Calculated properties

ωB97M-V//r2SCAN+rVV10 gives the reaction [C4H12NSi]H* + MoO2Cl2 → [C4H12NSi]MoO2Cl* + HCl at a full inhibitor layer of bis(dimethylamino)dimethylsilane (bound by SiMe2(NMe2)2 + 2 H* → SiC4H13N* + C2H7N; 2.0 per nm²) on amorphous WO3 with 4.1 × 10¹⁴ OH/cm² (model of W native oxide) (1.46 nm² periodic slab model) (remark: not checked against measurements; from a constrained structure, not a true saddle; one patch of a glass that a learned potential made; other bonds change too; the reference layer relaxed to a lower form) a transition-state level, with the zero of energy at the separated reactants of 0.18 eV and an activation energy Ea referenced to the adsorbed state of 1.10 eV. LAK on r2SCAN geometries gives an O atom (neighbours Ga at 1.81 Å (which has 4 O), In at 2.07 Å (5 O), In at 2.11 Å (5 O); 3.23 Å from the defect) at an O vacancy (charge +1; the missing O was bonded to 2 In and 1 Ga; nearest metals In at 1.9 Å, In at 2.0 Å, Ga at 2.6 Å, Ga at 2.7 Å and In at 3.5 Å) in InGaZnO4 with an amorphous structure (remark: a learned potential made the glass) a s-projected atomic spin population (PAW sphere) of 0.004 electrons and a p spin population ρp inside the atom's PAW sphere of 0.056 electrons.